## CaCu2Si2 in I4/mmm
r2SCAN results
E_f: -0.4 eV/atom